* dissociation of adsorbed CH3N(C)CHCN(CH)CH3 into adsorbed CH3N(C)CHCN(C)CH3 and H on Co(0001): optB88-vdW//rev-vdW-DF2 (remark: not checked against measurements) ΔE_rxn (species adsorbed separately) -0.29 eV
* wurtzite (B4) ZnO with a bare (10-10) surface, O atom (in MoO2; bonded to Mo, and to Zn of the surface; one of 2 alike) of the adsorbed product of the step MoO2Cl* → MoO2* + Cl* (earlier: MoO2Cl2 dissociates at its bond to Cl), coverage 0.75 per nm²: r²SCAN+rVV10 (remark: the product may have lower forms) bond distance R(O–Mo) 1.78 Å, O–Zn bond length to the surface 1.95 Å, height h above the top non-H atom of the adsorbate-free slab 1.6 Å
* gaseous GaFBr⁺, singlet, cation of: bromofluorogallium: ωB97X-D3(BJ) energy of zero-point vibrations 0.091 eV
* gaseous AlH, name: aluminium monohydride: B2GP-PLYP-D3(BJ)//ωB97X-D3(BJ) (remark: not checked against measurements) electron affinity at the fixed neutral geometry 0.10 eV